DFT results

We ran r2SCAN+rVV10 on BaAgAs (space group P-6m2, No. 187) and found that its NN Ag–As separation is 2.65 Å, its NN Ba–As separation is 3.46 Å and its NN Ba–Ag separation is 3.47 Å.